## AlZrSr2O6 [#225]
LDA results
formation energy from the elements: -3.34 eV per atom

## CdPb2STe2 [#164]
r²SCAN results
mh* (harmonic average over directions): 0.624 mₑ